Calculated properties

## hydroxylated α-cristobalite SiO₂(101) (single silanols, 4.9 OH/nm²), band of the O-H stretch of hydrogen-bonded OH bonded to Si (2 modes per cell) at the reacting site before the step B-O-H* + HfCl4 → B-O-HfCl3* + HCl (earlier: BCl3 binds at O-H and loses Cl as HCl, then H2O replaces the grafted group's Cl with OH, releasing HCl (twice)), 1.6 nm² surface cell
PBEsol results
remark: such values missed their lab check in r2SCAN+rVV10
harmonic freq. (intensity-weighted avg.): 3360 1/cm